{"formula": "La₄CuZn", "sg": "No. 123", "case": "(110) slab, 7.9 Å thick layer", "xc": "r²SCAN", "γ_surf [J/m²]": 0.74}
{"formula": "Ga₃AlN₂As₂", "sg": "No. 156", "case": "tellurium-for-arsenic substitution (Te(As)) (next to 4 Ga), 25% Te doping", "xc": "GGA-PBEsol", "D(E) averaged from about 0.4 eV below to about 0.4 eV above E_F [states/eV per atom]": 0.214}